pyrite-type N2Pd, Lu substitutional on Pd (Lu_Pd), 1 out of 8
functional: r²SCAN
remark: doubtful
ΔE_sub: -3.47 eV

Ca2Cu9Sc (space group C2/m), (100) surface plane, thickness t = 8.2 Å
functional: GGA-PBEsol
workfunction: 3.34 eV

MoRu12W3 (space group Pmm2), neutral Ru antisite on the W site (Ru_W) (site 1 of 3), 32-atom simulation cell, with respect to the elemental phases
functional: r²SCAN
ΔE_f: 0.01 eV

AgCl3K (space group C2/c), neutral Cl vacancy (V_Cl) (2-fold site), 30-atom supercell
functional: r2SCAN+D3(BJ)-ATM
remark: doubtful
net spin magnetization integrated over the cell: 1 μ_B

LuO3Y (space group Cm), N substitutional on O (N_O) (site 7 of 9), 1 out of 18
functional: revPBE0
remark: doubtful: differences from other cells or methods may come from unequal k-meshes, smearings or other settings
maximum local spin moment: 0.538 μ_B

Sb3Se8V (space group R-3m), nanosheet, N = 2 layers
functional: HSE06+D3(BJ)
calculated VBM–CBM gap: 0.00 eV

Ca2HfO4 (space group Pbam), (100) surface plane, thickness t = 11.4 Å
functional: HISS
calculated VBM–CBM gap: 4.26 eV

Hf2InZn (space group P4/mmm), (110) surface plane, thickness t = 10.7 Å
functional: r2SCAN+SOC
workfunction: 4.06 eV

ClErO3Se (space group Pnma)
functional: TASK
maximum local spin moment: 2.878 μ_B

AuGa2Se4 (space group P-42m), Fe substituting for Ga, 1 in 8
functional: HSE
ΔE_sub: 2.30 eV

AlH6LiRb2 (space group P-3m1), neutral interstitial O (O_i), 60-atom supercell
functional: LDA
calculated widest DOS gap near the Fermi level E_F: 2.126 eV
calculated occupied-unoccupied gap: 2.126 eV

Ag5Au4In, (100) thin film, thickness ≈ 7 Å, indices referred to the ordered cell, Li substituted for the outermost Ag
functional: TM
remark: doubtful
density of states N(E) averaged over approximately E_F ± 0.2 eV: 0.248 states/eV per atom

AgNi8Y3 (space group R3m), Sc substitutional on Y (Sc_Y) (next to 12 Ni and 4 Y), 1 out of 9
functional: HSE
remark: doubtful: it includes the strain energy of another functional's geometry
ΔE_sub: -0.23 eV

Al3As2InP2 (space group P3m1)
functional: GW (G0W0 from r2SCAN)
calculated widest DOS gap near the Fermi level E_F: 2.152 eV
calculated occupied-unoccupied gap: 2.152 eV

Be2C (space group Fm-3m)
functional: r2SCAN+D3(BJ)
hole conductivity effective mass (directional harmonic mean): 0.292 m_0

Ge2N2O (space group Cmc21), Re substitutional on Ge (Re_Ge), dopant: Re, 25%
functional: HSE
remark: doubtful: two programs disagree under PBEsol
mean dopant–neighbour distance over the 4 closest atoms: 1.944 Å

O6Sc2VZn (space group P1)
functional: HSE
remark: doubtful
calculated widest DOS gap near the Fermi level E_F: 2.856 eV

Al3As2GaP2 (space group P-4m2), Ge substitutional on Al (Ge_Al) (next to 4 As), 1 out of 12
functional: PET-OMAD-S+D3(BJ) (machine-learned potential)
ΔE_sub: 0.90 eV

CoGePt (space group P3m1), (11-20) surface plane, thickness t = 8.1 Å
functional: GGA-PBEsol
workfunction: 4.96 eV

Hf4N7TiZr2 (space group R3m), O substitutional on N (O_N) (site 4 of 7), dopant: O, 14.3%
functional: r²SCAN
lattice constant a: 3.176 Å
length of lattice vector c: 55.20 Å
mean dopant–neighbour distance over the 6 closest atoms: 2.339 Å
atomic volume change ΔΩ/Ω_0: 0.244 %

Br6NaTa (space group C2/m), nanosheet, 1 monolayer
functional: vdW-DF-cx
remark: doubtful
effective mass of electrons: 1.65 m_0

CuSbTi (space group I4/mmm), (001) surface plane, thickness t = 20.1 Å
functional: GGA-PBEsol
workfunction: 3.72 eV

AsGaIn4Sb4 (space group R3m), (11-20) surface plane, thickness t = 4.5 Å
functional: PET-OMAD-S (machine-learned potential)
surface formation energy: 0.39 J m⁻²

Mg3Sr4 (space group P6/mmm), neutral interstitial O (O_i), 42-atom supercell
functional: r²SCAN
density of states N(E) averaged over approximately E_F ± 0.4 eV: 0.956 states/eV per atom

As2Ga2InSb (space group Cm)
functional: PET-OMat-S (machine-learned potential)
softest optical mode frequency at q = 0 (negative if unstable): 54.23 cm⁻¹

AgSn4Se5 (space group I4/m), (100) surface, 9.2 Å film
functional: MACE-MPA-0 (machine-learned potential)
surface formation energy: 0.18 J m⁻²

Ge2Ru2Y (space group I4/mmm), (100) surface plane, thickness t = 4.2 Å
functional: BEEF-vdW
workfunction: 4.57 eV

Ca5In (space group P4/mmm)
functional: GGA-PBEsol
density of states N(E) averaged over approximately E_F ± 0.4 eV: 0.988 states/eV per atom

Al5Co4Ti (space group P4/mmm), neutral Ti antisite on the Co site (Ti_Co) (site 2 of 2), 40-atom simulation cell, with respect to the elemental phases
functional: r²SCAN
remark: doubtful: it includes the strain energy of another functional's geometry
ΔE_f: 2.19 eV

Cs4O5Sb2 (space group Cm)
functional: LAK
heat of formation: -1.75 eV/atom

BaCuNiP4 (space group I-4m2)
functional: SOGGA
calculated VBM–CBM gap: 0.00 eV

GaSb3SnZn (space group Imm2), neutral Sb vacancy (V_Sb) (next to 2 Sn and 2 Zn), 30-atom simulation cell, with respect to the elemental phases
functional: r2SCAN+SOC
remark: doubtful: it includes the strain energy of another functional's geometry
ΔE_f: 1.21 eV